Computed values

PET-OMat-S (machine-learned potential) gives BiSc4Te2S (No. 47) (remark: doubtful: the cell and its end members may not have kept one structure) an alloy formation enthalpy from the Pmmm parent compounds Sc4BiS3 and Sc4BiTe3 of 24.82 meV per atom.